Calculations on an O atom (bonded to H and C, and to Hf of the surface; donating an H bond to O) of intact adsorbed MeOH on surface-hydroxylated m-HfO₂(001) (7.6 OH_br/nm²) (coverage 0.95 per nm²) with r2SCAN on r2SCAN+rVV10 geometries yield an O Bader charge (ground state) of -1.25 e, a Bader charge of O with the core hole (hole charge included) of -0.78 e and a number of electrons gained by the adsorbate on core-hole formation from Bader analysis, which overestimates the charge transfer of 0.18. Calculations on gold at the zirconium position (Au_Zr) in zirconium monocarbide (ZrC) (space group Fm3̄m) with optB86b-vdW on r2SCAN geometries (remark: not checked against measurements) yield a dissolution energy of Au with elemental bulk Au and Zr as reference states of 6.90 eV. Calculations on scandium at the aluminum position neighboring calcium at the aluminum position (Sc_Al–Ca_Al) in wurtzite aluminium nitride (space group P6₃mc) (charge +1, spin 1, about Cs symmetry, nucleus: Al with 4 N at 1.85 to 1.94 Å, 1.94 Å from the atom with the most spin, mean of 2 alike) with PBEsol on HSE06 geometries yield an aluminum-27 nuclear quadrupole coupling eQV_zz/h of 7.93 MHz and an integrated spin magnetization in the atom's Voronoi volume of 0.001 electrons. With G0W0@ωB97X-D3(BJ)//ωB97X-D3(BJ), we obtain for gaseous GeCl2(NEt2) (name: dichloro(diethylamido)germanium) (remark: not checked against measurements) a BE of occupied level 25 (levels counted from the highest, degeneracies grouped) of 24.7 eV, a BE of occupied level 26 (levels counted from the highest, degeneracies grouped) of 25.0 eV and a BE of occupied level 27 (levels counted from the highest, degeneracies grouped) of 28.3 eV. Calculations on nickel at the zinc position (Ni_Zn) in MgZnO₂ (space group Pmc2₁) (an ordered alloy, with the pure elements as reservoirs) with r2SCAN with HSE06 band edges (remark: not checked against measurements) yield a formation energy for EF in the middle of the band gap of 1.65 eV and a most stable charge state with the Fermi level at midgap of 0.00 e. With r2SCAN meta-GGA, we obtain for InAlP2 (P-4m2) with Cd on 6.25% of the In sites (6.8×10²⁰ cm⁻³) (ordered alloy, periodic array of neutral dopants, at the undoped r2SCAN lattice, no spin-orbit coupling) (remark: not checked against measurements) a doping-induced valence band edge shift (aligned at the host cores) of 0.088 eV, a Bloch character retained by the valence band edge of 95 %, a Cd character of the VBM of 3.1 %, a shift of the conduction band minimum on doping, referenced to the host atomic cores of 0.060 eV, a fraction of spectral weight preserved at the conduction band edge of 99 % and a Cd-projected weight of the conduction-band edge of 1.4 %. Calculations on an N atom (bonded to 2 C and Hf, and to In of the surface; one of 2 alike) of intact adsorbed Hf(NMe2)4 on adsorbate-free In₂O₃(111) in the bixbyite structure (coverage 0.56 per nm²) with PBEsol ΔSCF on r2SCAN+rVV10 geometries (remark: its lab check passed, but had no case like this) yield a N 1s binding energy (referenced to the vacuum level of the adsorbate-free surface, calibrated to one measured line) of 403.85 eV. With BEEF-vdW on rev-vdW-DF2 geometries, we obtain for an ordered monolayer of the phosphonic acid C11H26NO3P (R-PO(OH)2 → RPO3H* + H*, R = 11-aminoundecyl, H* on a surface anion) on bare TiO₂(110) in the rutile structure (2.61 molecules per nm², 1 per cell) (remark: this kind of calculation missed its lab check; sensitive to the slab's thickness; such changes were mostly too negative) a Φ_coated − Φ_uncoated (step in E_vac at zero band bending) of -1.24 eV. With r2SCAN+rVV10, we obtain for a RuAl/Hf₀.₅Zr₀.₅O₂/RuAl capacitor (polar Pca2_1 (001) film, (110) electrodes, short-circuited) (8 cation planes thick, ordered alloy, CsCl-type RuAl strained to fit the film, abrupt single-domain model, polarization counted from cubic fluorite, with 1/2 N added for each outermost cation at its top interface, polarized toward the top interface, at the interface that the polarization points toward) (remark: not checked against measurements) a number of contacts per unit area between film Hf and electrode Al atoms of 5.0 per nm², a minimum Hf(film)–Al(electrode) interatomic distance d_min of 2.82 angstrom, an average Hf(film)–Al(electrode) bond length of 3.09 angstrom, a number of contacts per unit area between film Hf and electrode Ru atoms of 5.0 per nm², a minimum Hf(film)–Ru(electrode) interatomic distance d_min of 2.83 angstrom and an average Hf(film)–Ru(electrode) bond length of 3.11 angstrom. Calculations on an O atom (bonded to 1 In and 3 Zn at 1.96 to 2.19 Å) in amorphous In-Zn oxide (In:Zn = 1:2) (defect-free, quenched sample 6) with r2SCAN meta-GGA (remark: such values missed their lab check; a learned potential made the glass) yield a ¹⁷O quadrupole coupling constant (C_Q) of -2.02 MHz and a ηQ of 0.44. Calculations on the band of the twist of SiH2 bonded to N and O (one mode per cell) at the reacting site before the step O-H* + O-SiH2(NEt2)* → (O)2SiH2* + HNEt2 (earlier: SiH2(NEt2)2 binds at O-H and loses NEt2 as HNEt2) on amorphous InGaZnO₄ with a surface OH density of 6.9 nm⁻² (1.2 nm² cell) with rev-vdW-DF2 (remark: such values missed their lab check in r2SCAN+rVV10; one small patch, and a learned potential made the glass) yield a harmonic normal-mode frequency of 809 cm^-1. With rev-vdW-DF2, we obtain for the band of the bend of NH bonded to two Si (2 modes per cell) at the reacting site before the step N-H* + SiCl4 → N-SiCl3* + HCl on (0001) surface of β-Si₃N₄ bearing 6.0 NH₂ and 6.0 NH per square nanometer (1.5 nm² cell) (remark: such values missed their lab check in r2SCAN+rVV10) a harmonic freq. (intensity-weighted avg.) of 1185 cm^-1. Calculations on polar orthorhombic (Pca21) HfO₂ with Gd on 12.5% of the cation sites and F on 6.25% of the anion sites (stress-free, one quasi-random Hf28Gd4O60F4 cell, uniform polarization reversal through the tetragonal structure) with DFT (PBEsol) (remark: the same calculation in r2SCAN+rVV10 missed its lab check; real films switch at far lower fields) yield a forward-switching intrinsic Ec, from the steepest gradient of the energy–polarization path of 17.1 MV/cm and an intrinsic Ec from the steepest slope of the path (backward) of 13.4 MV/cm. With RPBE on r2SCAN geometries, we obtain for interstitial Mg in amorphous Mo₂C (relaxed from the largest voids, mean over sites) (remark: not checked against measurements; a learned potential made the glass) a dissolution energy relative to bulk Mg of 1.86 eV. With r2SCAN meta-GGA, we obtain for an In atom (with a share of the trapped electrons; neighbours O at 2.17, 2.28, 2.36, 2.36 and 2.37 Å; nearest metal In at 2.85 Å; 2.47 Å from the defect) at interstitial H (charge -1; as a hydroxyl; nearest metals Zn at 2.3 Å, In at 2.5 Å, Zn at 2.5 Å, In at 2.7 Å and In at 3.0 Å) in amorphous 3:1:1 indium-gallium-zinc oxide (remark: not checked against measurements; a learned potential made the glass; metals trap two of the electrons, and in HSE06 such forms are almost never as stable as charge +1; without the cell's charged background, about 0.2 eV higher per unit of positive charge; with the core hole its sign may differ) an initial-state In 1s core-level shift (CLS) from the mean In binding energy in the defect-free film of 0.58 eV and an initial-state chemical shift of the In 1s XPS binding energy from the same atom's defect-free value of 0.18 eV. Calculations on randomly placed Ag atoms on Ru sites in ruthenium metal (Ru) (space group P6₃/mmc) (12.0 per 100 lattice sites, atoms at rest, averaged over directions) with r2SCAN + Kubo-Greenwood on PBEsol geometries yield a ρ_res of 48.6 uOhm cm and a specific residual resistivity of the defects ρ0/c of 4.1 μΩ cm per % of sites. With r2SCAN meta-GGA, we obtain for an O atom (bonded to 1 In and 2 Ga; to 1 In, 1 Ga and 1 Zn without the defect; 1.41 Å from the defect) at interstitial H (charge -1; as a hydroxyl; nearest metals Ga at 2.3 Å, Ga at 2.5 Å, Ga at 2.5 Å, Ga at 2.9 Å and In at 3.3 Å) in amorphous In-Ga-Zn oxide (In:Ga:Zn = 1:4:1) (remark: such values missed their lab check; a learned potential made the glass; metals trap two of the electrons, and in HSE06 such forms are almost never as stable as charge +1; includes a lasting rearrangement of the glass) a ¹⁷O quadrupole coupling constant (C_Q) of -3.11 MHz and a ηQ of 0.37. With DD-r2SCAN, we obtain for a substitutional tellurium dopant neighboring a substitutional platinum dopant (Te_Si–Pt_Si) in diamond cubic elemental silicon (in its lowest form at each charge) (remark: the spin is unsure) an Ω_rel at q = 0 of 11.1 Å³, a lowest (most negative or least positive) strain derivative of the formation energy among defect orientations, (001) biaxial tension, q = 0 of -179 meV/%, a max. slope of formation energy vs. (001) biaxial tensile strain across orientational variants of the defect, charge 0 of -41 meV/%, a lowest slope of formation energy vs. tensile strain among defect orientations, uniaxial stress along [110], charge 0 of -111 meV/% and a strain derivative of the defect formation energy for uniaxial stress along [110] (tensile strain positive), charge state 0, maximum over defect orientations of 35 meV/%. Calculations on cleavage of the Zr–O bond of ZrF₃–OSi(OH)₃, a molecular model of zirconium silicate, by HF together with H₃O⁺ in water (3 further explicit waters, etchant at 1 mol/L, its parts already together, a path on which the metal first binds the new group) with ωB97M-V/SMD//B3LYP-D4 (remark: this method missed its lab check; includes the metal's uptake of water; the metal may hold too few waters; forms with a further bridge, which can be much lower, were left out) yield a ΔEel of INT3 relative to the separated reactants, bond intact and a new non-water group on the metal of -147.9 kJ mol⁻¹, a TS4 electronic energy relative to infinitely separated reactants (Zr-O bond scission) of -132.7 kJ mol⁻¹ and a ΔEel(separated reactants → product complex) of -144.5 kJ mol⁻¹. With transition-state theory on HSE06-D3(BJ)//r2SCAN+rVV10, we obtain for the etch step (*NH)2(*O)Si(OH) + HF(g) → (*NH)2(*O)SiF + H2O(g) (HF replacing OH) on amorphous Si₂N₂O with 1.7 × 10¹⁴ NH₂/cm², 3.4 × 10¹⁴ OH/cm² and 3.4 × 10¹⁴ NH/cm² (at the Si that starts bonded to O at 1.62, O at 1.66, N at 1.70 and N at 1.73 Å, whose 1.62 Å bond breaks, 1.18 nm² cell) (remark: r2SCAN+rVV10 missed its lab check on barriers; its edge-sharing tetrahedra may be unusually reactive; one patch of a glass that a learned potential made; one site of one small amorphous model; the surface is metastable, as it has a lower form) a log10 of the rate constant in s⁻¹ for reaction from the adsorbed state at 25 °C of -14.3, a log10 of the rate constant in s⁻¹ for reaction from the adsorbed state at 250 °C of -2.8 and a log10 of the rate constant in s⁻¹ for reaction from the adsorbed state at 600 °C of 3.3. With r2SCAN meta-GGA, we obtain for Au on Si's site in HfSiO4 (space group I41/amd) a shortest Au–O separation, defect charge +1 of 1.88 angstrom, an Au off-site displacement, q = +1 of 0.05 angstrom, a shortest Au–O separation, defect charge 0 of 1.93 angstrom, an Au off-site displacement, q = 0 of 0.00 angstrom, a shortest Au–O separation, defect charge -1 of 1.96 angstrom and an Au off-site displacement, q = -1 of 0.03 angstrom. With RPBE//rev-vdW-DF2, we obtain for the reaction Me-amd* → CH3NC(CH3)NCH2* + H* on Al/Cu-terminated η2-CuAl(001) (axes b < c < a) (Me-amd: N,N'-dimethylacetamidinate) a barrier height from the adsorbed reactant to the transition state of 1.86 eV. Calculations on B on Mg's site in MgO (space group Fm-3m) (charge 0, C3v symmetry, atom: the defect's B, with 3 O and 3 Mg as neighbours) with r2SCAN meta-GGA yield an Einstein frequency along the stiffest axis (all other atoms fixed) of 681 cm^-1, an Einstein-oscillator wavenumber ν̃_E for one atom vibrating along its second-stiffest axis in an otherwise rigid lattice of 642 cm^-1 and a ν̃_E (softest axis, all other atoms fixed) of 640 cm^-1. With HISS, we obtain for oxygen vacancy near the SiO₂/Si(001) interface (5.3 Å into the amorphous SiO2 from interface 1) (remark: one site in one model; shallow levels aren't counted) a stable charge q for EV ≤ EF ≤ EC of Si of 0.00 e.